Computed values

Ba2Pt6SiAs (R-3m) by r2SCAN => 5p orbital population per Ba atom (occupied states) 6.0, occupied Ba 5p band centre relative to E_F -13.48 eV, 5d orbital population per Pt atom (occupied states) 9.1, occupied Pt 5d band centre relative to E_F -3.28 eV, 3p orbital population per Si atom (occupied states) 2.9, occupied Si 3p band centre relative to E_F -4.47 eV